Calculated properties

| Compound | Symmetry | Case | Functional | Remark | E_form [eV] |
|---|---|---|---|---|---|
| trigonal Ge3Si4Sn | P3m1, No. 156 | neutral vacant silicon site (Va_{Si}) (next to 1 Ge and 3 Sn), 32-atom cell, from the pure elements | PBE | - | 0.88 |
| monoclinic BiSb3Se3Te3 | Cm, No. 8 | neutral vacant selenium site (Va_{Se}) (site 2 of 3), 30-atom cell, from the pure elements | PBE+D3(BJ) | - | 1.71 |
| hexagonal La5Sn3 | P63/mcm, No. 193 | neutral hydrogen interstitial (H_{i}), 32-atom cell, La-rich | PBEsol | - | -1.08 |
| trigonal Al3AsP2 | P3m1, No. 156 | neutral antisite aluminum on the phosphorus sublattice (Al_{P}) (site 2 of 2), 24-atom cell, from the pure elements | r2SCAN+D3(BJ) | doubtful: it includes the strain energy of another functional's geometry | 4.43 |
| HfTaSi2 | R-3m | neutral Si interstitial, 28-atom cell, from the pure elements | PBEsol | - | 0.79 |
| rhombohedral MgN2Ru | R3m, No. 160 | neutral hydrogen interstitial (H_{i}), 28-atom cell, from the pure elements | r2SCAN | - | -0.50 |
| orthorhombic CoFe6Mn | Amm2, No. 38 | neutral antisite cobalt on the iron sublattice (Co_{Fe}) (site 4 of 4), 32-atom cell, from the pure elements | r2SCAN | doubtful: it includes the strain energy of another functional's geometry | -0.47 |
| rhombohedral GeSSeSn | R3m, No. 160 | neutral antisite selenium on the sulfur sublattice (Se_{S}), 28-atom cell, from the pure elements | PET-MAD-S 1.6 (machine-learned potential) | - | 0.09 |
| triclinic Al3AsGa3Sb5 | P1, No. 1 | neutral antisite arsenic on the gallium sublattice (As_{Ga}) (next to 1 As and 3 Sb), 24-atom cell, from the pure elements | PBEsol | doubtful: it includes the strain energy of another functional's geometry | 1.50 |
| W3MoS4Te4 | Pm | neutral H interstitial, 24-atom cell, from the pure elements | PBE | doubtful: it includes the strain energy of another functional's geometry | 0.71 |
| orthorhombic Br3CsCu2 | Cmcm, No. 63 | neutral antisite copper on the bromine sublattice (Cu_{Br}) (4-fold site), 24-atom cell, from the pure elements | r2SCAN+rVV10 | doubtful: it includes the strain energy of another functional's geometry | 3.33 |
| rhombohedral CHf2N | R-3m, No. 166 | neutral vacant nitrogen site (Va_{N}), 28-atom cell, from the pure elements | MACE-MPA-0 (machine-learned potential) | - | 3.60 |
| trigonal Co3GeSi2Ti3 | P31m, No. 157 | neutral antisite titanium on the silicon sublattice (Ti_{Si}), 27-atom cell, from the pure elements | PBE | - | 2.68 |
| cubic O3W | - | neutral tungsten self-interstitial (W_{i}), 32-atom cell, W-rich | PBEsol | - | 4.01 |
| Hf3C2N | Immm | neutral H interstitial, 30-atom cell, from the pure elements | PBEsol | - | 1.25 |
| In5GaTe2Se4 | P3m1 | neutral Se-on-Te antisite (site 2 of 2), 36-atom cell, from the pure elements | PBE+D3 | doubtful: it includes the strain energy of another functional's geometry | -0.63 |
| orthorhombic Hf3NZn | Cmcm, No. 63 | neutral zinc self-interstitial (Zn_{i}), 30-atom cell, from the pure elements | PBE | - | 2.96 |
| stannite-type CoCu2S4Sn | - | neutral vacant tin site (Va_{Sn}), 32-atom cell, from the pure elements | LDA | doubtful: it includes the strain energy of another functional's geometry | 2.17 |
| trigonal CdTe | P3m1, No. 156 | neutral antisite cadmium on the tellurium sublattice (Cd_{Te}), 36-atom cell, Cd-rich | PET-OMat-S (machine-learned potential) | - | 1.78 |
| rhombohedral CdMgO6Sn2 | R3, No. 146 | neutral vacant magnesium site (Va_{Mg}), 40-atom cell, from the pure elements | PBE+D3 | doubtful: it includes the strain energy of another functional's geometry | 9.81 |
| hexagonal NaO | P-62m, No. 189 | neutral vacant oxygen site (Va_{O}) (site 1 of 2), 36-atom cell, Na-rich | PET-OMat-S (machine-learned potential) | - | -1.00 |
| orthorhombic InN3Sc2 | Immm, No. 71 | neutral antisite scandium on the indium sublattice (Sc_{In}), 30-atom cell, from the pure elements | PBE | doubtful: it includes the strain energy of another functional's geometry | -5.02 |
| rhombohedral AsIn4P3 | R-3m, No. 166 | neutral oxygen interstitial (O_{i}), 32-atom cell, from the pure elements | SevenNet-0 (machine-learned potential) | - | -1.54 |
| rhombohedral Al2NP | R-3m, No. 166 | neutral oxygen interstitial (O_{i}), 28-atom cell, from the pure elements | MACE-MPA-0 (machine-learned potential) | - | -2.58 |